DFT results

Zr2GaSn (space group P21/m) / r2SCAN / lightness (L*) 74 / CIELAB a* -2 / CIELAB b* (+ yellow, − blue) 5 / chroma in the CIE L*a*b* colour space 5